r²SCAN with the coupling to phonons run on Nb2Mo2C3 (C2/m, No. 12), spin-orbit: if heavy finished: r2SCAN electronic specific heat coefficient γ, including any spin-orbit correction = 13.88 mJ/(mol K²)
DFT-r2SCAN run on Cu2Si (P63/mmc, No. 194) finished: √⟨v_F²⟩ = 8.31 10⁵ m/s, plasma frequency for light polarized along a = 6.03 eV, unscreened plasma frequency along b = 6.03 eV, ħω_p,c = 7.02 eV
DFT-r2SCAN run on Sc2InS4 (C2/m, No. 12) finished: V/N = 22.7 A^3/atom
r²SCAN+rVV10 run on BaSnS (P4/nmm, No. 129) finished: crystal density = 4.91 g cm⁻³, energy relative to competing phases = 351 meV per atom, cohesive energy = 4.20 eV per atom, total DOS at the Fermi energy = 0.47 per eV per atom
DFT-r2SCAN run on BaCu2Zn9 (I41/amd, No. 141) finished: calculated bandgap = 0.00 eV
DFT-r2SCAN run on Ba5Tl3 (P63/mcm, No. 193) finished: magnetic moment = 0.00 Bohr magnetons per atom
r²SCAN+rVV10 run on Ag4CuI5 (P-1) finished: E_f = -0.24 eV per atom
r²SCAN+rVV10 run on La3YSb4Te4 (Pm) finished: K_0 = 59 GPa
DFT-r2SCAN run on Na6CaLaTe2(001) surface (P4/nmm, No. 129) finished: surface energy = 0.20 J m⁻²
strained cells' stresses (r²SCAN+rVV10) run on Ba3SnS (Pnma), temperature: 600, bands: hse06, carriers: holes, doping: 19 finished: longitudinal elastic stiffness given to AMSET = 49 GPa
DFT-r2SCAN run on YCuSi (P63/mmc) finished: K_0 = 101 GPa
DFT-PBEsol run on Ca2YC6 (I4/mmm) finished: E_f = -0.02 eV per atom
DFT-r2SCAN run on SrNi2Sb4 (I4/mmm, No. 139) finished: E_f = -0.26 eV per atom
DFT-r2SCAN run on Na3Li(CN2)2 (R-3, No. 148) (remark: without LO-TO splitting) finished: maximum zone-center phonon frequency (no LO-TO splitting) = 2064 1/cm
r²SCAN+rVV10 run on ZnIn3AsS4 (P1, No. 1) finished: magnetic moment = 0.00 Bohr magnetons per atom
phonons at Γ and the response to a field (r²SCAN) run on Ru2HfSi (Fm-3m, No. 225), temperature: 900, bands: hse06, carriers: electrons, doping: 19 finished: static dielectric constant used in AMSET = 53.6, polar phonon effective energy ħω_eff = 37 meV
r²SCAN+rVV10 run on La3RuON4 (I4/mcm) finished: crystal density = 7.27 g cm⁻³, energy relative to competing phases = 78 meV per atom, cohesive energy = 6.12 eV per atom, total DOS at the Fermi energy = 0.40 per eV per atom
phonons at Γ and the response to a field (r²SCAN+rVV10) run on diantimony tritelluride (Sb2Te3) (P-3m1, No. 164), temperature: 600, bands: hse06, carriers: holes, doping: 19 finished: static dielectric constant used in AMSET = 97.1, polar phonon effective energy ħω_eff = 18 meV
DFT-r2SCAN run on Ca2TaNbN4 (P2/m, No. 10) finished: calculated bandgap = 0.00 eV
DD-RSH-CAM with spin-orbit coupling run on RbAsCl6 (F-43m, No. 216) finished: calculated bandgap = 3.78 eV
DFT-HSE06 run on Li3Nb3MoRu4Ge4 (R3m, No. 160) finished: calculated minimum direct band gap = 0.69 eV, energy relative to competing phases = 14 meV per atom
DFT-HSE06 run on NaMo3Tc3Te6Se2 (R3) finished: calculated bandgap = 1.19 eV
DFT-r2SCAN run on Ca2HfTaO6 (P21/c, No. 14) finished: degree of current spin polarization (negative when minority-spin dominated) = 0.00 %, smallest principal plasma frequency = 0.79 eV, largest principal value of the plasma frequency tensor = 1.09 eV, ρλ product = 102.7 10⁻¹⁶ Ω m², ρλ along the best axis = 79.6 10⁻¹⁶ Ω m², (ρλ)_max (worst axis) = 174.0 10⁻¹⁶ Ω m²
DFT-r2SCAN run on YMnCo4(114) surface (I-4m2, No. 119) finished: surface energy = 2.05 J m⁻²
DFT-PBEsol run on MoTc6Ni (P-6m2, No. 187) finished: K_0 = 306 GPa
DFT-r2SCAN run on ZnAl2GeN4 (P-42m, No. 111) finished: V/N = 10.8 A^3/atom
DFT-r2SCAN run on TiGeO4 (P21/c) finished: shear modulus G = 131 GPa, elastic modulus (E) = 333 GPa
DD-r²SCANH with spin-orbit coupling run on SnGe7B24 (Cm, No. 8) finished: calculated bandgap = 1.79 eV
AMSET (on r²SCAN's bands) run on BaCaInSbO6 (P21), wavelength: 266, thickness: 1200, diameter: 40, bias: 3, gap: HSE06, bands: semilocal finished: photodiode electron mobility μ_n = 66.3 cm²/Vs, photodiode hole mobility μ_h = 2.7 cm²/Vs
DFT-r2SCAN run on CoNiGa8 (P4/mmm, No. 123) finished: crystal density = 6.66 g cm⁻³, energy relative to competing phases = 83 meV per atom, cohesive energy = 3.31 eV per atom, total DOS at the Fermi energy = 0.50 per eV per atom
r²SCAN+rVV10 run on wurtzite zinc monosulfide(11-20) surface (P63mc, No. 186) finished: surface energy = 0.64 J m⁻²
r²SCAN, for the best-conducting or the mean polarisation run on Pr2CuSn4 (Pnma, No. 62) finished: energy of the lowest-lying plasmon mode for the most conducting or the mean polarization = 13.32 eV